Simulation summary

With r²SCAN+rVV10, we obtain for Zr2AsTe2 (space group R-3m) a CIE 1976 lightness of 68, an a* of 3, a yellowness (b*) of -2 and a chroma in the CIE L*a*b* colour space of 3.

Calculations on SrMg6Cu6 (space group Immm) with DFT-r2SCAN yield a CIE 1976 lightness of 91, an a* of -1, a yellowness (b*) of 14 and a chroma in the CIE L*a*b* colour space of 14.

With DFT-r2SCAN, we obtain for the magnesium cobalt phosphide MgCo4P2 (space group P42/mnm) a CIE 1976 lightness of 80, an a* of 1, a yellowness (b*) of 4 and a chroma in the CIE L*a*b* colour space of 4.

Calculations on the W-Pd-Pt compound WPd6Pt (space group Amm2) with DFT-r2SCAN yield a CIE 1976 lightness of 83, an a* of -1, a yellowness (b*) of 1 and a chroma in the CIE L*a*b* colour space of 1.

With DFT-r2SCAN, we obtain for the Sr-Ca compound Sr2Ca (space group I4/mmm) a CIE 1976 lightness of 89, an a* of -4, a yellowness (b*) of 11 and a chroma in the CIE L*a*b* colour space of 12.

Calculations on the magnesium copper silicide MgCuSi (space group P4/nmm) with DFT-r2SCAN yield a CIE 1976 lightness of 61, an a* of 30, a yellowness (b*) of -19 and a chroma in the CIE L*a*b* colour space of 35.

Calculations on the lanthanum palladium aluminum silicide La2Pd3Al4Si (space group P-4m2) with DFT-r2SCAN yield a CIE 1976 lightness of 80, an a* of -1, a yellowness (b*) of 4 and a chroma in the CIE L*a*b* colour space of 4.

Calculations on the titanium chromium silicide Ti2Cr3Si (space group R-3m) with DFT-r2SCAN yield a CIE 1976 lightness of 82, an a* of -2, a yellowness (b*) of 5 and a chroma in the CIE L*a*b* colour space of 5.

Calculations on AgGa3Al (space group P63mc) with DFT-r2SCAN yield a CIE 1976 lightness of 96, an a* of 0.00, a yellowness (b*) of 1 and a chroma in the CIE L*a*b* colour space of 1.

With DFT-r2SCAN, we obtain for the Ba-Mg-Ag-Zn compound BaMgAgZn2 (space group Imm2) a CIE 1976 lightness of 82, an a* of 11, a yellowness (b*) of -1 and a chroma in the CIE L*a*b* colour space of 11.

With DFT-r2SCAN, we obtain for Au4Zn3 (space group R-3) a CIE 1976 lightness of 85, an a* of 8, a yellowness (b*) of 4 and a chroma in the CIE L*a*b* colour space of 8.

With r²SCAN+rVV10, we obtain for the calcium antimonide CaSb3 (space group C2/m) a CIE 1976 lightness of 79, an a* of -2, a yellowness (b*) of -1 and a chroma in the CIE L*a*b* colour space of 2.

With DFT-r2SCAN, we obtain for the Sr-Pd-Sn compound SrPd5Sn3 (space group Cmcm) a CIE 1976 lightness of 81, an a* of 0.00, a yellowness (b*) of 6 and a chroma in the CIE L*a*b* colour space of 6.

Calculations on the Co-Ni compound Co4Ni3 (space group Immm) with DFT-r2SCAN yield a CIE 1976 lightness of 83, an a* of 2, a yellowness (b*) of -3 and a chroma in the CIE L*a*b* colour space of 3.

Calculations on the Nb-Ni-Ir-Al compound NbNiIrAl (space group I-4m2) with DFT-r2SCAN yield a CIE 1976 lightness of 79, an a* of 1, a yellowness (b*) of 4 and a chroma in the CIE L*a*b* colour space of 5.

With DFT-r2SCAN, we obtain for La3Mg7Rh4 (space group C2/m) a CIE 1976 lightness of 80, an a* of 1, a yellowness (b*) of 0.00 and a chroma in the CIE L*a*b* colour space of 1.